DFT results

With HSE06 (partly with r2SCAN force constants) + T-matrix and Boltzmann transport, we obtain for Al on Si's site in 4H-SiC (P63mc) (4H polytype, hexagonal (h) Si site, charge -1, no free-carrier scattering, averaged over directions) (remark: the same calculation in r2SCAN missed its lab check on dopants that give free carriers; the defect's scattering is probably a little low) a threshold defect concentration (lowering the lattice thermal conductivity at 300 K by 10%) of 8.9e+19 cm⁻³. Calculations on Nb on Ga's site in ZnInGaO4 (R3m) (ordered model, charge +2, no free-carrier scattering, averaged over directions) with HSE06 (partly with r2SCAN force constants) + T-matrix and Boltzmann transport (remark: the same calculation in r2SCAN missed its lab check on dopants that give free carriers; the defect's scattering is probably a little low; the real, disordered material conducts heat much less well) yield a threshold defect concentration (lowering the lattice thermal conductivity at 300 K by 10%) of 9.2e+19 cm⁻³. With HSE06 (partly with r2SCAN force constants) + T-matrix and Boltzmann transport, we obtain for strontium replacing aluminum (Sr(Al)) in sapphire (aluminum(III) oxide) (charge -1, Sr relaxed off the site, no free-carrier scattering, averaged over directions) (remark: the same calculation in r2SCAN missed its lab check on dopants that give free carriers; the defect's scattering is probably a little low) a threshold defect concentration (lowering the lattice thermal conductivity at 300 K by 10%) of 2e+19 cm⁻³ and a threshold defect concentration (lowering the lattice thermal conductivity at 300 K by 50%) of 3.5e+20 cm⁻³.